Simulation summary

crystal; space group; functional; magnetocrystalline anisotropy coefficient [MJ/m³]; MAE [meV per magnetic atom]
tetragonal Ta₄FeRh; No. 124; r2SCAN with spin–orbit coupling; -8.75; -5.3
orthorhombic Cr₂Ni₅Rh; No. 71; r2SCAN with spin–orbit coupling; 0.12; 0.0097